## GaInAs$_2$ (space group P4/mmm)
SCAN results
density of states within about 0.2 eV of the Fermi level: 0.347 states/eV per atom
mean Fermi velocity: 9.716 10⁵ m/s

## Fe6CoNi (space group P4/mmm)
EAM (force field) results
volume: 11.6 Å³/atom

## HfPtS$_2$Se$_2$, free-standing 2D crystal, biaxial strain ε$_∥$ = +0.8%
SCAN results
mean electron effective mass: 0.39 m_e

## MgPdTe4 (space group P21/c), on the lattice of MgNiTe4
DFT (PBEsol) results
density of states within about 0.4 eV of the Fermi level: 0.497 states/eV per atom